DFT-PBEsol gives BaAgO4 in P-1 (remark: doubtful: it relaxed to a cell whose proportions differ from the given one's by over 8%) a lowest ω_opt(Γ) (< 0 if imaginary) of 64.01 1/cm.

DFT-PBEsol gives rhombohedral barium calcium sulfide BaCaS2 in R-3m, no. 166 ((0001) biaxial strain, ε = +1.6%) a lowest ω_opt(Γ) (< 0 if imaginary) of 105.8 1/cm.

PET-OMat-S (machine-learned potential) predicts that hexagonal magnesia in P6_3mc, no. 186 (in the unit cell of ZnO) has a lowest ω_opt(Γ) (< 0 if imaginary) of 50.39 1/cm.

r2SCAN+D3(BJ) predicts that trigonal hafnium zirconium platinum sulfide HfZrPtS6 in P3m1, no. 156 has a lowest ω_opt(Γ) (< 0 if imaginary) of 23.00 1/cm.

DFT-PBEsol gives rhombohedral intermetallic Ti3Mo3PdAl in R3, no. 146 a lowest ω_opt(Γ) (< 0 if imaginary) of 108.0 1/cm.

PET-OMat-S+D3(BJ) (machine-learned potential) gives rhombohedral Tl2Ga2Se3Te in R3m, no. 160 (+2.4% biaxial strain in (0001), no Poisson relaxation) a lowest ω_opt(Γ) (< 0 if imaginary) of 17.00 1/cm.

hybrid DFT (HSE06) gives trigonal cobalt aluminum silicide Co2AlSi2 in P-3m1, no. 164 (+1.5% biaxial strain in (10-10), no Poisson relaxation) a lowest ω_opt(Γ) (< 0 if imaginary) of 217.4 1/cm.

MACE-MPA-0 (machine-learned potential) gives EuMoCoP2 in I-4m2 a lowest ω_opt(Γ) (< 0 if imaginary) of 79.67 1/cm.

hybrid DFT (HSE06) gives tetragonal intermetallic TiNiIn5 in P4/mmm, no. 123 a lowest ω_opt(Γ) (< 0 if imaginary) of 73.81 1/cm.

DFT-PBEsol gives rhombohedral scandium vanadium nitride ScVN2 in R-3m, no. 166 (in the unit cell of ScTiN2) a lowest ω_opt(Γ) (< 0 if imaginary) of 177.6 1/cm.

hybrid DFT (HSE06) predicts that hexagonal intermetallic MnAl2 in P6/mmm, no. 191 (remark: not the ground state) has a lowest ω_opt(Γ) (< 0 if imaginary) of -28.96 1/cm.

hybrid DFT (HSE06) predicts that tetragonal intermetallic ScAg2Ga2 in I4/mmm, no. 139 (in the unit cell of YAg2Ga2) has a lowest ω_opt(Γ) (< 0 if imaginary) of 58.60 1/cm.

DFT-PBEsol predicts that rhombohedral Mg3CdSTe3 in R3m, no. 160 has a lowest ω_opt(Γ) (< 0 if imaginary) of 45.33 1/cm, a relative permittivity ε_r (electronic contribution, averaged over directions) of 5.997, an isotropically averaged refractive index n(λ → ∞) of 2.449 and an extraordinary minus ordinary refractive index of -0.051.

rVV10 predicts that 1T-hafnium(IV) telluride in P-3m1, no. 164 (pressurized to 1.5 GPa) has a lowest ω_opt(Γ) (< 0 if imaginary) of 91.45 1/cm.

hybrid DFT (HSE06) predicts that monoclinic CdAlSiN3 in P2_1, no. 4 ((100) biaxial strain, ε = -3%) has a lowest ω_opt(Γ) (< 0 if imaginary) of 119.8 1/cm.

SevenNet-0 (machine-learned potential) predicts that LiSnP in R-3m has a lowest ω_opt(Γ) (< 0 if imaginary) of 42.40 1/cm.

DFT (r2SCAN) gives orthorhombic niobium silicide Nb5Si in Cmmm, no. 65 (in the unit cell of Nb5Ga) a lowest ω_opt(Γ) (< 0 if imaginary) of 79.72 1/cm.

MACE-MPA-0 (machine-learned potential) gives cubic Mg4P6As12S in I-43m, no. 217 a lowest ω_opt(Γ) (< 0 if imaginary) of -25.82 1/cm.

rVV10 gives alpha-O in C2/m (at 1.5 GPa) a lowest ω_opt(Γ) (< 0 if imaginary) of 151.5 1/cm.

r2SCAN+D3(BJ)-ATM predicts that CaTiF6 in Fm-3m (+2% uniaxial strain along [110]) has a lowest ω_opt(Γ) (< 0 if imaginary) of -27.84 1/cm, a relative permittivity ε_r (electronic contribution, averaged over directions) of 2.052 and an isotropically averaged refractive index n(λ → ∞) of 1.432.

PET-OMat-S (machine-learned potential) gives tetragonal Sr4Ir4CdInSi2 in I4mm, no. 107 a lowest ω_opt(Γ) (< 0 if imaginary) of 46.86 1/cm.

DFT-PBEsol predicts that CrSi2-type tantalum digermanide has a lowest ω_opt(Γ) (< 0 if imaginary) of 78.74 1/cm.

DFT-PBEsol predicts that tetragonal yttrium scandium indium nitride YScIn2N4 in P4mm, no. 99 ((001) biaxial strain, ε = -2%) has a lowest ω_opt(Γ) (< 0 if imaginary) of 104.3 1/cm.

PBEsol+D3(BJ) gives tetragonal sodium beryllium arsenide NaBeAs in P4/nmm, no. 129 a lowest ω_opt(Γ) (< 0 if imaginary) of 105.0 1/cm.